Calculated properties

4H-SiC (P63mc), interstitial Ta, net spin 1 μB at charge 0 and 0 μB at charge -1 | HSE06 hybrid DFT (remark: such values missed their lab check) | emission width at 0 K (hole capture at charge -1) 0.39 eV
monoclinic HfO2 (P21/c), Tc on Hf's site, net spin 0 μB at charge +3 and 1 μB at charge +2 | HSE06 hybrid DFT (remark: such values missed their lab check) | emission width at 0 K (electron capture at charge +3) 0.51 eV
β-Ga$_2$O$_3$ (C2/m), carbon at the oxygen position ($\mathrm{C_{O}}$), on the O site with 3 Ga neighbours at a mean 1.91 Å, net spin 1 μB at charge +3 and 0 μB at charge +2, in a metastable form at charge +3 | r2SCAN meta-GGA (remark: it has rearranged away from the named sites; one charge is never the lowest (negative U); such values missed their lab check) | emission width at 0 K (electron capture at charge +3) 0.56 eV
monoclinic indium gallium zinc oxide InGaZnO$_4$ (P2/m), phosphorus at the oxygen position ($\mathrm{P_{O}}$), with its cations ordered, on the O site with 2 Ga + 2 Zn neighbours at a mean 2.03 Å, net spin 1 μB at charge 0 and 0 μB at charge -1, in a metastable form at charge -1 | r2SCAN meta-GGA (remark: one charge is never the lowest (negative U); such values missed their lab check) | emission width at 0 K (hole capture at charge -1) 0.38 eV
β-Si$_3$N$_4$, oxygen at the nitrogen position ($\mathrm{O_{N}}$), on the N site with 3 Si neighbours at a mean 1.73 Å, net spin 1 μB at charge 0 and 0 μB at charge -1 | HISS (remark: one charge is never the lowest (negative U); such values missed their lab check) | emission width at 0 K (hole capture at charge -1) 0.66 eV